Computed values

According to HSE, Ga2B2P3Sb (R3m) has a calculated E_g^dir of 1.281 eV and a direction-averaged hole mass m_h (harmonic mean) of 0.243 mₑ. According to r²SCAN, LiSrN (I4mm) has a volume of 16 Å3/atom. According to PET-MAD-S 1.6 (machine-learned potential), Ti4Si3Pd (P4/mmm) has a Hill-averaged shear modulus G_H of 73.19 GPa, an E_VRH of 188.7 GPa, a Poisson's ratio ν_H in the Hill approximation of 0.289, a polycrystalline longitudinal elastic wave velocity v_l of 6.708 km/s, a S-wave velocity of the polycrystalline material of 3.656 km/s and a Debye characteristic temperature from elastic data of 498.1 K. At the r²SCAN level, AlYGe (P-62m) (remark: doubtful) shows a room-temperature resistivity of 128 uOhm cm. At the r2SCAN+D3(BJ)-ATM level, C2FNO (P-1) shows a calculated E_g^dir of 4.585 eV. At the PET-MAD-S 1.6+D3(BJ) (machine-learned potential) level, TiAgCuFr2S4 (C222) shows a volume of 27 Å3/atom. At the GGA-PBEsol level, AgBGeO4 (I-4) shows a m_e* of 0.38 mₑ. At the PBEsol+D3 level, InGaAl2Sb4 (P-4m2) (remark: doubtful) shows a m_e* of 0.12 mₑ.